Calculated properties

According to DFT-r2SCAN, a Pd-on-Al substitution (Pd<sub>Al</sub>) in YAG (Y<sub>3</sub>Al<sub>5</sub>O<sub>12</sub>) in Ia-3d (16a site, CN = 6 (O), d<sub>avg</sub> = 1.92 Å) has a distance from the Pd atom to its nearest neighbour, O (charge -2) of 2.22 Å, a displacement of the Pd atom from the lattice site (charge -2) of 0.02 Å, a distance from the Pd atom to its nearest neighbour, O (charge -3) of 2.06 Å and a displacement of the Pd atom from the lattice site (charge -3) of 1.06 Å.